one-shot HSE06 on r²SCAN+rVV10 orbitals and geometries gives an unsupported ultrathin film of rutile-phase TiO₂ (P42/mnm) consisting of 6 cation planes parallel to (110) (2×1 cell, bare, 1 Be and 1 V_O per 38 Å² cell with Be substituted for Ti, dopants in the outermost cation layer) (remark: the same calculation in r2SCAN+rVV10 missed its lab check) a segregation energy from the film's middle (negative if favorable) of -0.589 eV per Be.